Computed values

[LDA] MnPO4 [Cmcm]: total magnetic moment per atom = 0.67 μ_B/atom
[MACE-MPA-0 (machine-learned potential)] Ca₂SnHfO₆ (calcium tin hafnium oxide) [P4mm, no. 99]: atomic volume = 13.9 Å³ per atom
[PBEsol] AgCuIn4 [I422], (100) surface, 13.5 Å film: mean distance to the closest neighbouring atom = 2.735 Å, extent of the slab's atomic coordinates along the surface normal = 12.15 Å, shortest interatomic distance d_min = 2.673 Å
[PBE] PdTeSe [P3m1, no. 156]: DOS near EF (about ±0.2 eV) = 0.430 states/eV per atom, mean carrier speed at the Fermi energy = 6.333 10⁵ m/s
[HSE06@PBE] MgP₂Mo₂O₁₀ [P1, no. 1], neutral P vacancy (VP) (site 1 of 2), simulation box of 30 atoms: calculated width of the largest electronic gap close to EF = 2.469 eV, calculated energy gap between occupied and unoccupied states = 1.061 eV, total spin moment per cell = 3 μB, maximum atom-resolved spin moment = 0.788 μB
[r²SCAN] WMoS₃Se [Cm, no. 8], sheet, 1L (remark: doubtful): IP = 5.62 eV
[rSCAN] HfSe (hafnium selenide) [P-6m2, no. 187], (11-20) surface, slab thickness = 3.5 Å: DOS near EF (about ±0.2 eV) = 1.168 states/eV per atom
[PBE] InAlGa₂O₆ (indium aluminum gallium oxide) [R3, no. 146]: hole effective mass (harmonic mean over directions) = 1.673 mₑ, energy relative to the composition-weighted average of InGa₃O₆ and InAl₃O₆ in their R3 forms = -1.268 meV/atom